Calculated properties

rutile TiO2 with 5 Sn for Ti in 8 formula units (one quasi-random cell, stress-free) was studied in DFT (PBEsol) (remark: not checked against measurements), where its excess energy over the rutile end members, 0.375 TiO2 + 0.625 SnO2 equals 81.4 meV per formula unit.